Calculated properties

According to r2SCAN+rVV10, the (001) surface plane of monoclinic PdRbCsGe2 (space group C2) has a surface formation energy of 0.37 J m⁻². At the DFT (r2SCAN) level, the (100) surface plane of tetragonal AlZr3 (space group I4/mmm) shows a surface formation energy of 1.69 J m⁻². At the r2SCAN+rVV10 level, the (010) surface of Tl2CuVSe4 (space group C2) shows a surface formation energy of 0.22 J m⁻². According to DFT (r2SCAN), the (131) surface plane of monoclinic Zr3Sc2N6 (space group C2/m) has a surface formation energy of 1.24 J m⁻². According to DFT (r2SCAN), the (31-1) surface plane of monoclinic VAcO3 (space group C2/c) has a surface formation energy of 1.35 J m⁻². According to DFT (r2SCAN), the (10-1) surface plane of monoclinic CdMg2S3 (space group C2/m) has a surface formation energy of 0.45 J m⁻². At the DFT (r2SCAN) level, the (105) surface plane of tetragonal Ir2SrAs2 (space group I4/mmm) shows a surface formation energy of 0.66 J m⁻². At the DFT (r2SCAN) level, the (001) surface of Ba3Sn2RuO9 (space group P4/mmm) shows a surface formation energy of 1.09 J m⁻².